[PBE] rock-salt YSb (space group Fm-3m): density of states within about 0.2 eV of the Fermi level = 0.142 states/eV per atom
[PBEsol] AuZn3 (space group R-3m): density of states within about 0.2 eV of the Fermi level = 0.275 states/eV per atom, mean Fermi velocity = 10.17 10⁵ m/s
[RPBE] TaWTe4, isolated sheet: density of states within about 0.2 eV of the Fermi level = 0.647 states/eV per atom
[WC] KAu2BN2 (space group I4/mmm): density of states within about 0.2 eV of the Fermi level = 0.359 states/eV per atom
[WC] BVSi2 (space group R3m): density of states within about 0.2 eV of the Fermi level = 0.448 states/eV per atom, mean Fermi velocity = 4.636 10⁵ m/s
[PBEsol] C54 TiSi2 (space group Fddd), +1.5% biaxial strain in the (001) plane, other dimensions held: density of states within about 0.2 eV of the Fermi level = 0.376 states/eV per atom
[PBEsol] LaBiFe2O6 (space group #146), -0.8% biaxial strain parallel to (0001) (remark: doubtful: the cells may be in different spin or electronic states, so their differences needn't come from the stated change): density of states within about 0.2 eV of the Fermi level = 0.416 states/eV per atom, spin polarisation near the Fermi level = -98.44 %, largest spin moment on one atom = 3.215 μB, energy relative to the unstrained cell = 1.407 meV/atom, mean in-plane stress, positive in tension = -1.181 GPa
[rev-vdW-DF2] WNbS2Se2 (space group #156): density of states within about 0.2 eV of the Fermi level = 0.491 states/eV per atom, shear modulus (Hill average) = 32.60 GPa, Young's modulus (Hill average) = 81.21 GPa, elastic constant C11 = 184.6 GPa, elastic constant C12 = 50.80 GPa, elastic constant C13 = 10.51 GPa
[GFN1-xTB (tight binding)] Nb2CrSe4 (space group #12), uniaxially strained by +2% along [100], zero transverse strain: density of states within about 0.2 eV of the Fermi level = 1.776 states/eV per atom, energy relative to the unstrained cell = 3.351 meV/atom, uniaxial stress, positive in tension = 2.780 GPa
[PBEsol] CsCl-type cobalt aluminide, lattice parameters set to CoFe values: density of states within about 0.2 eV of the Fermi level = 0.384 states/eV per atom, mean Fermi velocity = 3.126 10⁵ m/s, largest spin moment on one atom = 0.000 μB
[PBE] Ir3Rh (space group #12), +1.12% [100]/[010] shear strain: density of states within about 0.2 eV of the Fermi level = 1.034 states/eV per atom, energy relative to the unstrained cell = 0.922 meV/atom, shear stress = 1.793 GPa
[r2SCAN] IrTe2 (space group P-3m1), -0.75% biaxial strain in the (11-20) plane: density of states within about 0.2 eV of the Fermi level = 0.538 states/eV per atom, mean Fermi velocity = 6.091 10⁵ m/s
[rev-vdW-DF2] PbCr2GeO6 (space group #99), lattice parameters set to PbTi2GeO6 values: density of states within about 0.2 eV of the Fermi level = 0.449 states/eV per atom, spin polarisation near the Fermi level = 100 %, largest spin moment on one atom = 2.107 μB
[LDA] VPdGe (space group #129): density of states within about 0.2 eV of the Fermi level = 0.986 states/eV per atom
[AM05] NbWMo5 (space group #42): density of states within about 0.2 eV of the Fermi level = 0.518 states/eV per atom
[revTPSS] Ge7C (space group #156), +1.6% biaxial strain parallel to (0001) (remark: doubtful: the k-mesh, or the interpolation on it, may be too coarse): density of states within about 0.2 eV of the Fermi level = 0.097 states/eV per atom
[r2SCAN] FeRhGe (space group #189): density of states within about 0.2 eV of the Fermi level = 0.553 states/eV per atom, spin polarisation near the Fermi level = -66.74 %, largest spin moment on one atom = 2.985 μB
[PBE] Ti2CN (space group #123), +0.5% biaxial strain parallel to (100): density of states within about 0.2 eV of the Fermi level = 0.323 states/eV per atom, mean Fermi velocity = 5.869 10⁵ m/s, energy relative to the unstrained cell = 0.815 meV/atom, mean in-plane stress, positive in tension = 2.825 GPa
[PBE] Hf2S (dihafnium sulfide) (space group #194): density of states within about 0.2 eV of the Fermi level = 0.406 states/eV per atom
[LDA] In2AlP2As (space group #164), lattice parameters set to In2GaP2As values: density of states within about 0.2 eV of the Fermi level = 0.439 states/eV per atom
[PBEsol] D022 VPt3 (space group #139), uniaxial strain ε = -2% along [110]: density of states within about 0.2 eV of the Fermi level = 0.898 states/eV per atom, mean Fermi velocity = 3.245 10⁵ m/s, spin polarisation near the Fermi level = 25.94 %, largest spin moment on one atom = 0.533 μB, energy relative to the unstrained cell = 7.318 meV/atom, uniaxial stress, positive in tension = -8.388 GPa [experimental value: unstrained VPt3 (phase not stated): ordered moment 1 μB (for V, 1.7 K, atomically ordered)]
[PBE] HfTaN2 (space group #187): density of states within about 0.2 eV of the Fermi level = 0.332 states/eV per atom
[vdW-DF-C09] TaVN2 (space group #156): density of states within about 0.2 eV of the Fermi level = 0.460 states/eV per atom
[WC] cubic Laves phase CaIr2: density of states within about 0.2 eV of the Fermi level = 1.007 states/eV per atom
[PBEsol] ordered Ta0.2Nb0.8C (space group #187), lattice parameters set to TaNb4N5 values: density of states within about 0.2 eV of the Fermi level = 0.737 states/eV per atom
[PBE] SnCdTe2, isolated sheet, lattice parameters set to SnGeTe2 values: density of states within about 0.2 eV of the Fermi level = 0.343 states/eV per atom
[PBEsol] Y4Se3 (space group #166): density of states within about 0.2 eV of the Fermi level = 0.558 states/eV per atom
[PBEsol] Pb2ZrRuO6 (space group #107): density of states within about 0.2 eV of the Fermi level = 0.298 states/eV per atom, spin polarisation near the Fermi level = -78.01 %, largest spin moment on one atom = 1.362 μB
[PBE] IrPt3Ge4 (space group #6), lattice parameters set to IrPt3Si4 values: density of states within about 0.2 eV of the Fermi level = 0.253 states/eV per atom
[WC] FeAg (space group R-3m), +1.6% biaxial strain in the (10-10) plane, other dimensions held: density of states within about 0.2 eV of the Fermi level = 0.948 states/eV per atom, mean Fermi velocity = 3.754 10⁵ m/s, spin polarisation near the Fermi level = -68.58 %, largest spin moment on one atom = 2.930 μB
[PBE] Ag3In5 (space group #38) (remark: doubtful): density of states within about 0.2 eV of the Fermi level = 0.295 states/eV per atom
[PBE] TiWS2Se2, isolated sheet: density of states within about 0.2 eV of the Fermi level = 0.448 states/eV per atom